Simulation summary

Formula	System	Functional	Remark	C_Q(¹¹⁵In) [MHz]	Quadrupolar asymmetry
InGaZnO4 quenched into the amorphous state at 3 K ps⁻¹	In atom (bonded to 5 O; 3.83 Å from the defect) at interstitial H (charge -1; as H on metal; nearest metals In at 1.7 Å, Zn at 2.5 Å, Ga at 2.7 Å, Ga at 2.7 Å and Ga at 3.6 Å)	r²SCAN	such values missed their lab check, which had only other elements; a learned potential made the glass; usually not the lowest form at this charge; includes a lasting rearrangement of the glass	357	0.85